According to r2SCAN meta-GGA, a Zn atom (bonded to 3 O; to 4 O without the defect; 2.94 Å from the defect) at interstitial H (charge +1; as a hydroxyl; nearest metals Ga at 2.4 Å, In at 2.7 Å, Zn at 2.9 Å, In at 2.9 Å and Zn at 3.2 Å) in amorphous InGaZnO4 with a low mass density of 4.75 g cm⁻³ (remark: such values missed their lab check; a learned potential made the glass) has a zinc-67 quadrupolar coupling C_Q of 48.5 MHz and an EFG asymmetry parameter η of 0.46.